First-principles data

Within DD-PBE0 on HSE06 geometries, the sulfur–vacancy pair (S_{Si}–V_{Si}) in diamond cubic Si (charge +1, spin 1/2, about Cs symmetry, nucleus: Si with 4 Si at 2.35 to 2.36 Å, 5.89 Å from the atom with the most spin) is found to have a ∫(ρ↑ − ρ↓) dV over the atom's Voronoi cell of 0.015 electrons.